Calculated properties

Q: What does RPBE give for a single Pt adatom at a triangular-microfacet step edge (B step) on the (111) face of Cu (remark: the adatom is metastable, as it's lower once it enters or rearranges the surface)?
A: The adsorption energy difference between the foot of the step and the terrace (step minus terrace, negative if the step is favored) is -0.843 eV.